Simulation summary

La6CSb2, (111) film, about 12 Å thick (on the ordered crystal's own axes) by rev-vdW-DF2 → mean density of states in a window of roughly ±0.2 eV centred on EF 1.099 states/eV per atom
ErOs2Si2 (erbium osmium silicide) in I4/mmm, (100) slab, slab thickness = 6.2 Å by PBEsol → mean density of states in a window of roughly ±0.2 eV centred on EF 2.018 states/eV per atom, spin polarisation near the Fermi level -67.39 %, largest on-site spin moment 2.583 μB
NbMoAl6 in C2/m, (010) surface, 3.9 Å film by r2SCAN → mean density of states in a window of roughly ±0.2 eV centred on EF 0.590 states/eV per atom, spin polarisation near the Fermi level 2.21 %, largest on-site spin moment 0.087 μB
BaAl2Ge2 (barium aluminum germanide) in I4/mmm, (100) slab, slab thickness = 8.5 Å by PBEsol (remark: doubtful) → mean density of states in a window of roughly ±0.2 eV centred on EF 0.468 states/eV per atom
MgSc2Sn2 in P4/mbm, (100) surface, 7.4 Å film by LDA → mean density of states in a window of roughly ±0.2 eV centred on EF 0.698 states/eV per atom
ThCd2 in P6/mmm, (11-20) surface, 5.0 Å film by BEEF-vdW (remark: doubtful) → mean density of states in a window of roughly ±0.2 eV centred on EF 1.249 states/eV per atom
Rh-Pd-Ni compound RhPd4Ni4 in I4/mmm, (110) slab, slab thickness = 22.4 Å by PBEsol → mean density of states in a window of roughly ±0.2 eV centred on EF 1.422 states/eV per atom, spin polarisation near the Fermi level -61.35 %, largest on-site spin moment 0.954 μB
(100)-oriented Fe2Na2OSe2 surface in I4/mmm, slab thickness = 10.0 Å by PBEsol → mean density of states in a window of roughly ±0.2 eV centred on EF 0.586 states/eV per atom, spin polarisation near the Fermi level -46.22 %, largest on-site spin moment 3.310 μB
Zr-Ti-In compound Zr4TiIn5 in P4/mmm, (110) slab, slab thickness = 8.7 Å by HSE06 → mean density of states in a window of roughly ±0.2 eV centred on EF 0.768 states/eV per atom
Pd-Au-Al compound PdAu2Al6 in Immm, (100) slab, slab thickness = 8.5 Å by SG4 → mean density of states in a window of roughly ±0.2 eV centred on EF 0.442 states/eV per atom
ZrS (zirconium sulfide), (100) thin film, approximately 9 Å thick, with Te on the outermost S sites by AM05 → mean density of states in a window of roughly ±0.2 eV centred on EF 0.756 states/eV per atom
ScTe2 (scandium telluride) in Immm, (001) slab, slab thickness = 13.5 Å by HSE06 (remark: doubtful) → mean density of states in a window of roughly ±0.2 eV centred on EF 0.300 states/eV per atom